Calculated properties

LaPdIn (10-10) surface in P-62m, 19.7 Å film; PET-OMat-S (machine-learned potential); surface energy γ 0.91 J m-2